DFT results

* MoF5 (C2/c): r²SCAN+U+rVV10 NV (300 K) 1.2e+21 cm^-3, VB1–VB2 splitting in the spin channel of the VBM 0.00 eV, E_VBM − E_VBM(opposite spin) 2.48 eV
* Cr₂O₆VZn (P1, triclinic): r²SCAN+U electron density-of-states effective mass 6.1 m0, 300 K effective density of conduction-band states NC 3.7e+20 cm^-3, CB1–CB2 separation within the CBM spin channel 0.14 eV, opposite-spin CB edge relative to the overall CB minimum 0.72 eV, hole eff. mass 5.5 m0, mdh* 7.1 m0
* C₂OZr₆ (Pnnm, orthorhombic): DFT-r2SCAN CIELAB lightness L* 71, a* (CIELAB colour) 3, CIELAB b* (+ yellow, − blue) 2, CIE 1976 a,b chroma 4
* Cr₄Mo₃W (Pmmm, orthorhombic): DFT-r2SCAN 400–700 nm absorption cross section per volume of a sphere in water in the small-particle limit 8.0 μm²/μm³, 700–1350 nm absorption cross section per volume of a sphere in water in the small-particle limit 3.2 μm²/μm³
* HfRh3Ge2 (P63/mmc): DFT-r2SCAN mean Bader effective charge QB of Hf 1.85 e, mean Bader effective charge QB of Rh -0.76 e, mean Bader effective charge QB of Ge 0.22 e
* C12H6N2O2S2 (P21/c): r²SCAN+rVV10 shifted to the HSE06 gap zero-frequency electronic refractive index 2.23, electronic contribution to the dielectric constant 4.97, index of refraction at 589 nm 2.19, birefringence in the long-wavelength limit 0.272, birefringence (λ = 589 nm) 0.596, E_onset (direct absorption, α = 1/μm) 1.61 eV
* Mn3Pd12Ge (P4/mmm): DFT-r2SCAN minimum palladium–germanium bond distance d_min 2.74 Å, dNN(Pd–Pd) 2.74 Å, minimum manganese–palladium bond distance d_min 2.76 Å
* CsNpPo₂ (P6₃/mmc, hexagonal): r²SCAN+rVV10 (remark: Four compounds that might be among its lowest competing phases went uncalculated, so the energy above the hull may be too low) E_above_hull 0.0 meV/atom
* C15H14Br2O4 (P-1): r²SCAN+rVV10 shifted to the HSE06 gap index of refraction at 589 nm approximately perpendicular to the bc-plane 1.65, n(589 nm) at 26° from c 1.83, n(589 nm) at 40° from the b axis 2.17
* Br₆GaLiU (P-31c, trigonal): r²SCAN+U atomic volume 32.9 Å³/atom
* NiSi₃Ti₃ (C2/m, monoclinic): DFT-r2SCAN minimum nickel–silicon bond distance d_min 2.19 Å, dNN(Si–Si) 2.37 Å, minimum titanium–silicon bond distance d_min 2.56 Å
* Al₂BaIr₂ (P4/nmm, tetragonal): DFT-r2SCAN CIELAB lightness L* 78, a* (CIELAB colour) 2, CIELAB b* (+ yellow, − blue) -2, CIE 1976 a,b chroma 3
* La2Ni3Si5 (Ibam): DFT-r2SCAN 400–700 nm absorption cross section per volume of a sphere in water in the small-particle limit 14 μm²/μm³, 700–1350 nm absorption cross section per volume of a sphere in water in the small-particle limit 6.2 μm²/μm³
* FeO₄SnZn (P4₁22, tetragonal): r²SCAN+U bulk modulus B 158 GPa
* Bi₂SrZr (R-3m, rhombohedral): r²SCAN+rVV10 mean Sr Bader volume 20.7 Å³, mean Zr Bader volume 17.5 Å³, mean Bi Bader volume 44.3 Å³
* Al₃V₄W₂ (P-1, triclinic): DFT-r2SCAN rigidity modulus 91.8 GPa, Young's modulus (Y) 237 GPa, transverse contraction ratio 0.29, ρ 8.32 g/cc, incompressibility K 187 GPa, universal anisotropy index A^U 1.2